{"compound": "K2Na2CeO4", "space_group": "C2/m", "method": "r2SCAN", "square root of the a-axis mean-square displacement of Ce at 298 K [Å]": 0.090, "rms vibrational amplitude of Ce in the b direction at 298 K [Å]": 0.067, "u_rms of Ce along c at 298 K [Å]": 0.086, "square root of the a-axis mean-square displacement of O at 298 K [Å]": 0.109, "rms vibrational amplitude of O in the b direction at 298 K [Å]": 0.098, "u_rms of O along c at 298 K [Å]": 0.104}
{"compound": "Cu3CaBa4O9", "space_group": "No. 223", "method": "r2SCAN", "ΔHf [eV per atom]": -2.08}